Calculated properties

Q: What does r²SCAN give for LiHgPuO5 (space group C2/c, no. 15)?
A: The electron mass 4° off the [101] direction is 1.8 m0 and the electron mass 15° off the [10−1] direction is 7.0 m0.

Q: What does r2SCAN+rVV10 give for K3Pm3ZrS8 (space group R-3m)?
A: The effective mass of electrons in the (001) plane is 0.53 m0 and the electron effective mass along [001] is 1.8 m0.

Task: estimate the r2SCAN+rVV10 result for Ga2GeTe4 (space group I-4, no. 82).
Answer: effective mass of electrons in the (001) plane 0.34 m0 and electron effective mass along [001] 0.92 m0

Q: What does r2SCAN+rVV10 give for CeHICl (space group P-3m1, no. 164)?
A: The effective mass of electrons in the (001) plane is 48 m0.